HSE06 hybrid DFT run on Zr2TiO6 in P-62m finished: calculated band gap = 2.8 eV
DFT (PBEsol) run on NiGa in P2_13 finished: calculated band gap = 0.0 eV
HSE06 hybrid DFT run on alpha-MnO2 finished: calculated band gap = 3.0 eV [measured: band gap 1.3 eV (α)]
HSE06 hybrid DFT run on Si3PCl in Pmn2_1 finished: calculated band gap = 1.6 eV
r2SCAN meta-GGA run on Mg3IrO5 in P-42_1m finished: calculated band gap = 0.0 eV
r²SCAN+rVV10 run on MgAuInS2 in P2_1/m finished: calculated band gap = 0.0 eV
r2SCAN meta-GGA run on LuZrMnB6 in P6mm finished: calculated band gap = 0.0 eV
r2SCAN meta-GGA run on Co5Ni in P-3m1 finished: calculated band gap = 0.0 eV
r²SCANh run on Li3Ag2Al5S10 in I-4 finished: calculated band gap = 4.0 eV
HSE06 hybrid DFT run on MgReN3 in Cc finished: calculated band gap = 2.9 eV
r2SCAN meta-GGA run on BaCu2S2 in P2_1/c finished: calculated band gap = 1.4 eV [measured: BaCu2S2 (phase not stated): band gap 2.3 eV]
GW (G0W0@HSE06) run on KTlBiF6 in Pc finished: calculated band gap = 5.3 eV
r²SCAN+rVV10 run on CsMoO3F in P4bm finished: calculated band gap = 2.0 eV
r²SCAN+rVV10 run on Pb2PoS in R-3m (remark: without spin-orbit coupling) finished: calculated band gap = 0.6 eV
HSE06 hybrid DFT run on Li4NbO5 in P1 finished: calculated band gap = 5.3 eV
r2SCAN meta-GGA run on Ag3VO4 in P2_13 finished: calculated band gap = 1.2 eV
HSE06 hybrid DFT run on Na15Zr8O24F in Cm finished: calculated band gap = 4.9 eV
r²SCANh run on Na2CoAlO4 in P2/m finished: calculated band gap = 3.4 eV
r²SCAN+U run on Mn6AlVO16 in Fmmm finished: calculated band gap = 0.3 eV
HSE06 hybrid DFT run on δ-AlO(OH) in Pmn2_1 finished: calculated band gap = 8.0 eV
HSE06 hybrid DFT run on melilite-type Sr2Al2SiO7 finished: calculated band gap = 6.0 eV [measured: optical gap 5.72 eV (tetragonal, powder, host absorption edge, undoped, diffuse reflectance)]
r2SCAN meta-GGA run on AlZr3N5 in P-6m2 finished: calculated band gap = 0.6 eV
optB86b-vdW run on AuSe3 in P2/c finished: calculated band gap = 0.0 eV
r2SCAN meta-GGA run on In3Ti2N5 in R3m finished: calculated band gap = 0.0 eV